According to vdW-DF2, C10H16N2Se2 (P-1) (under 1 GPa) has a directional harmonic mean hole mass ⟨1/m_h*⟩⁻¹ of 2.047 m_0. At the r²SCAN+D3(BJ) level, TiSeS4 (P2/m) shows a directional harmonic mean hole mass ⟨1/m_h*⟩⁻¹ of 0.144 m_0, a Hill shear modulus of 28.19 GPa, an aggregate Young's modulus Y (VRH) of 68.52 GPa and a Poisson's ratio (Hill) of 0.215.